Computed values

reaction Co(CO)3(NO)(g) + 2 SiH3CH3(g) → CoSi2(s) + HCN(g) + 4 CO(g) + 11/2 H2(g) by optB88-vdW//rev-vdW-DF2 (remark: this method missed its lab check, putting depositions too far uphill) → reaction energy from total electronic energies 3.44 eV, reaction Gibbs energy at 200 °C with all gaseous species at partial pressures of 1 bar -1.76 eV, reaction Gibbs energy at 300 °C with all gaseous species at partial pressures of 1 bar -2.67 eV, reaction Gibbs energy at 400 °C with all gaseous species at partial pressures of 1 bar -3.59 eV
am-In₂O₃, O atom (bonded to 4 In at 2.15 to 2.23 Å), defect-free, melt-quenched sample 4 by r2SCAN with semicore states (remark: such values missed their lab check; a learned potential made the glass) → electric quadrupole coupling constant C_Q of the O-17 nucleus -2.76 MHz
the gas-phase ion-pair formation e⁻ + MoOBr2 → MoBr2⁺ + O⁻ + e⁻ by B2GP-PLYP-D3(BJ)//ωB97X-D3(BJ) (remark: not checked against measurements) → Eth (thermochemical, 0 K) 13.83 eV
o-HfO₂ (Pca2₁), Ti-on-Hf substitution (Ti_{Hf}), total magnetic moment 1 μB for q = +1 and 0 μB for q = 0 by HSE06 (remark: the same atoms are lower as another defect; the host itself traps this carrier about as well) → charge-state transition level (+1/0) referenced to the VBM 0.51 eV, charge-state transition level (+1/0) under the CBM 5.58 eV
gaseous GaCl3(AsH3) by PBE0-D3(BJ) → molecular dipole moment 5.40 D, HOMO energy, E_HOMO -8.75 eV, calculated HOMO/LUMO gap, ΔEH-L 7.22 eV, E_ZPE 74.0 kJ mol⁻¹, standard absolute molar entropy, 298 K 412 J/(mol K), harmonic wavenumber of the most intense infrared absorption 429 cm⁻¹
amorphous In-Ga-Zn oxide (In:Ga:Zn = 2:1:2), O atom (bonded to 2 In and 2 Zn; 3.43 Å from the defect) at interstitial H (charge -1; as a hydroxyl; nearest metals Zn at 2.5 Å, In at 2.6 Å, Ga at 2.6 Å, Zn at 2.6 Å and Zn at 2.7 Å) by r²SCAN (remark: not checked against measurements; a learned potential made the glass; it may ionize in a larger cell; metals trap two of the electrons, and in HSE06 such forms are almost never as stable as charge +1; without the cell's charged background, about 0.2 eV higher per unit of positive charge; with the core hole its sign may differ) → initial-state O 1s core-level shift (CLS) from the mean O binding energy in the defect-free film 0.17 eV, O 1s binding energy shift in the initial-state approximation, relative to the same atom without the defect -0.12 eV
gas-phase reaction Si(nPr)Cl3 → SiCl3 + nPr by a collision-limit estimate on r2SCAN-D4//PBE0-D3(BJ) (remark: not checked against measurements) → upper bound on log10(k∞/s⁻¹) at 200 °C -18.0, upper bound on log10(k∞/s⁻¹) at 300 °C -11.3, upper bound on log10(k∞/s⁻¹) at 400 °C -6.6
amorphous In-Ga-O with In:Ga = 1:1, In atom (bonded to 6 O; 2.61 Å from the defect) at interstitial H (charge +1; as a hydroxyl; nearest metals In at 2.6 Å, In at 2.7 Å, In at 2.7 Å, In at 3.0 Å and Ga at 3.0 Å) by r²SCAN (remark: such values missed their lab check, which had only other elements; a learned potential made the glass; includes a lasting rearrangement of the glass) → ¹¹⁵In quadrupolar coupling constant C_Q -97 MHz, asymmetry parameter of the nuclear quadrupole interaction 0.67
thermally activated (plasma-free) ALD of Mo₃Si on Mo₃Si(110) with Si termination, half-cycles in the order Mo(PF₃)₆, Si₃H₈, doses: 10 Pa for 2 s then 100 Pa for 10 s, with 5 s purges by a mean-field microkinetic model on r2SCAN+rVV10//rev-vdW-DF2 (worse than guessing on published processes) (remark: this model missed its lab check; no growth of Mo3Si; that may be false, as this functional puts deposition too far uphill) → net Mo GPC at 400 °C 0.00 atoms/nm², net Si GPC at 400 °C 0.00 atoms/nm²
monoclinic ZrO₂, interstitial H (Hᵢ), charge -1, atom: Zr with 1 H at 2.00 Å and 7 O at 2.07 to 2.36 Å, 2.0 Å from the defect by r2SCAN ΔSCF (remark: such values missed their lab check, which had only other elements) → Zr 3d core-level shift relative to the perfect crystal -0.52 eV, initial-state Zr 3d binding-energy shift with respect to the pristine crystal -0.35 eV, screening contribution to the Zr 3d binding-energy shift with respect to the pristine crystal -0.17 eV
the gas-phase dissociative ionization e⁻ + ZrBr → Zr⁺ + Br + 2 e⁻ by ωB97M-V//ωB97X-D3(BJ) (remark: not checked against measurements; includes a large, rough spin-orbit shift; a ground state's spin is unsure; an atom's spin-orbit lowering may be too small) → Eth (thermochemical, 0 K) 10.46 eV
neutral O atom interacting with a neutral Hg atom in vacuum, lowest state found, E(AB) − E(A) − E(B) by scalar-relativistic CCSD(T) (remark: not checked against measurements) → energy relative to the separated atoms at R = 1.1 Å 41.60 eV, energy relative to the separated atoms at R = 1.2 Å 24.62 eV, energy relative to the separated atoms at R = 1.3 Å 14.12 eV, energy relative to the separated atoms at R = 1.4 Å 7.741 eV, energy relative to the separated atoms at R = 1.5 Å 3.962 eV, energy relative to the separated atoms at R = 1.6 Å 1.808 eV
Co (0001), bare, reaction MoCl5 → MoCl4* + Cl* at a full inhibitor layer of 3-hexyne (bound by hexyne → C6H9* + ½ H2; 3.4 per nm²), 1.47 nm² surface unit cell, gas-phase pressure of 10 Pa by transition-state theory on rev-vdW-DF2//r2SCAN+rVV10 (remark: not checked against measurements; each molecule is taken to wait as the bound ion; from a constrained structure, not a true saddle; the adsorbed precursor is ionized, so this holds only at about one per cell; with estimated vibrations) → Arrhenius activation energy at 400 °C, relative to the adsorbed state 0.52 eV, log10 k_fwd (k_fwd in s⁻¹, adsorbed reactant) at 400 °C 8.3, log10 of the one-way (forward) rate per site in s⁻¹ at 400 °C, with no reverse reaction 4.0
MnF₂ + F⁺ dissociation channel of isolated MnF₃⁺ by ωB97M-V//ωB97X-D3(BJ) (remark: not checked against measurements) → dissociation energy (T = 0 K) 8.66 eV
fcc Rh(111) / L12 Al3Sc(111) junction, bottom layer named first, 13:3 surface-cell coincidence, residual strain ≤ 1.7%, close-packed rows at 16° to those of the preceding crystal by PBEsol + Landauer transport (remark: the same calculation in r2SCAN missed its lab check on sharp joins of pure metals; an idealized interface) → areal resistance 1.27 fΩ m², R̄ (incident from bottom Rh) 80.7 %, ⟨R⟩ from the top Al₃Sc side 24.6 %, Landauer conductance divided by cross-sectional area 0.4143 ×10¹⁵ S/m²
surface reaction cyclo[CH(SiI₂)CHCHCHCH](ads) → Cp(ads) + SiI₂(ads) on δ-Ni₂Si(100) with Ni termination (b < a < c setting) by rev-vdW-DF2 (remark: this method missed its lab check) → intrinsic activation energy of the surface step, from the adsorbed reactant 1.37 eV
the aqueous cleavage of the Si-Ge bond of SiH3-GeH3 (a cluster model of SiGe) by F⁻, 3 further explicit waters, etchant at 1 mol/L, associative path by DLPNO-CCSD(T)/CBS//B3LYP-D4 plus ωB97M-V/SMD solvation (remark: this method missed its lab check; no saddle was found, so a constrained structure stands in for it; in ωB97M-V/SMD it lies below a neighboring minimum, so is no barrier from that side) → ΔG‡(TS2) with respect to the separated reactants for Si–Ge bond scission at 25 °C 59.7 kJ mol⁻¹
first intermediate in the aqueous cleavage of the Si-N bond of Si(NH2)3-N(SiH3)2 (a cluster model of silicon nitride) by HF2⁻ with NH4⁺, 3 further explicit waters, etchant at 1 mol/L, its parts already together, associative path; at this point: adduct by ωB97M-V/SMD//B3LYP-D4 → bond order (Wiberg) of the Si–N linkage to the departing fragment 0.69, IAO charge on the central Si atom 1.75 e, IAO charge q(N) of the leaving atom -1.33 e, bond order (Wiberg) of the new Si–F linkage 0.47
scission of surface-bound Mo(C₂H₄)F₅ into surface-bound MoF₅ and C₂H₄ on Mo(110) by r2SCAN+rVV10//rev-vdW-DF2 (remark: this method puts whole depositions too far uphill) → ΔE_rxn (species adsorbed separately) -1.48 eV
methylated a-SiO₂ representing SiOCH, with surface densities of 2.8 nm⁻² for Si-CH₃ and 1.4 nm⁻² for OH, reaction SiMe3(NHSiMe3) → hmds* + H* (by N-H scission, opening one of the surface's Si-O bonds; SiMe3(NHSiMe3) = hexamethyldisilazane), simulation cell cross-section 1.45 nm² by ωB97M-V//r2SCAN+rVV10 (remark: r2SCAN+rVV10 missed its lab check on barriers; a higher saddle may lie on the way; one patch of a glass that a learned potential made; the saddle may be that of another motion; the slab may have a lower form) → transition-state energy relative to the adsorbed state 1.97 eV, energy of the transition state with respect to the separated reactants 0.97 eV
gas-phase reaction ScEtCl2 → ScCl2 + Et by a collision-limit estimate on ωB97M(2)//PBE0-D3(BJ) (remark: not checked against measurements) → upper bound on log10(k∞/s⁻¹) at 200 °C -11.7, upper bound on log10(k∞/s⁻¹) at 300 °C -6.3, upper bound on log10(k∞/s⁻¹) at 400 °C -2.6
antipolar Pbca HfO₂ co-doped with 6.25% Y and 6.25% Sc on the cation sublattice and charge-compensated by 3.12% vacancies on the O sublattice, fully relaxed Hf₂₈Y₂Sc₂O₆₂ supercell, one special quasi-random structure by PBEsol (remark: not checked against measurements) → E − E_Pca2_1 -5.6 meV per formula unit
reaction TiCpCl3* → Ti(cyclo[CCHCHCHCH])Cl3* + H* on Si-terminated C54-TiSi2(111) precovered with 7.3 CH3 per nm², cell cross-section 1.36 nm^2 by RPBE//rev-vdW-DF2 (remark: the surface itself rearranges; counts from the reactant's rearranged layer; the top may be too high, as its layer is in a higher form than the reactant's; may include a further rebuilding of the surface) → transition-state energy relative to the gas-phase reactant 3.95 eV, coverage-induced shift of the transition-state energy from its clean-surface value, both relative to the gas phase 2.23 eV
rock salt Al0.75Sc0.25N with Lu on 4.17% of the cation sites, stress-free, one quasi-random Al34Sc12Lu2N48 cell by r2SCAN+rVV10 (remark: not checked against measurements) → unit-cell dimension a 4.207 angstrom
periclase (MgO), Bi-on-Mg substitution (Bi_{Mg}) by G0W0 from r2SCAN + r2SCAN relaxation energies (remark: spin-orbit coupling matters here, and is left out; the host's gap may be too narrow; not converged with the cell's size; not checked against measurements) → charge-state transition level (+1/0) referenced to the VBM 6.88 eV
Si substituting for Co at the coincidence interface of Si-terminated CoSi2(111) with two sheets of graphene, Γ_antisite = 1/(1.10 nm²), surface cells 3:7, twist θ = 10.9°, graphene strain ε = 0.1% and 0.1% by r2SCAN+rVV10 (remark: not checked against measurements; an idealized interface, with no sites tried inside the graphene) → lowest segregation energy, referenced to a substitutional site in bulk CoSi₂ (negative values favour segregation) -1.33 eV
clean NiAl(110) surface, Cl atom (bonded to Si; one of 2 alike) of intact adsorbed SiCl2, surface coverage 1.08 nm⁻² by RPBE ΔSCF on r2SCAN+rVV10 geometries (remark: not checked against measurements) → Cl 2p3/2 CLS vs. Si-bonded Cl in gas-phase SiCl₂ (WF of the adsorbate-free surface added) -2.52 eV
α-Al₂O₃, interstitial Si (Siᵢ) by DD-RSH-CAM → distance between Si and its nearest neighbor O in the +4 charge state 1.75 angstrom, distance between Si and its nearest neighbor O in the +3 charge state 1.61 angstrom, distance between Si and its nearest neighbor O in the +2 charge state 1.65 angstrom, distance between Si and its nearest neighbor O in the 0 charge state 1.83 angstrom, distance between Si and its nearest neighbor O in the -2 charge state 1.69 angstrom, distance between Si and its nearest neighbor Al in the -4 charge state 2.15 angstrom
step TiBr* + H* → Ti* + HBr* on the N/Ti-terminated TiN(100) surface by harmonic transition-state theory on RPBE//rev-vdW-DF2 (remark: freeing the products takes more than this barrier; no saddle, and the path may rise further; a reactant or product has no intact minimum) → log10 of the forward rate constant in s⁻¹ at 200 °C, per site at unit coverages -10.8, log10 of the forward rate constant in s⁻¹ at 300 °C, per site at unit coverages -6.7, log10 of the forward rate constant in s⁻¹ at 400 °C, per site at unit coverages -3.9
elementary step *Si₃H₈ + *F → *SiH₃SiH₂SiH₂ + *HF on the Si-terminated (011) surface of IrSi (b < a < c setting) by RPBE//rev-vdW-DF2 → activation barrier with respect to the separately adsorbed reactants 1.62 eV
ordered Hf₀.₅Zr₀.₅O₂ (Pc), diffusion of interstitial Ta, an ordered alloy, path: the lowest for long-range travel along one line, charge +2 by r²SCAN (remark: a rival form or path lies close; not checked against measurements) → ΔVm (> 0 if the migration barrier rises under compression) 3.8 Å3
cubic diamond (C), substitutional Cl (Cl_{C}) by G0W0 from r2SCAN + r2SCAN relaxation energies (remark: an unsure finite-size correction; the host's gap may be too narrow; not converged with the cell's size; not checked against measurements) → charge-state transition level (+2/+1) referenced to the VBM 1.70 eV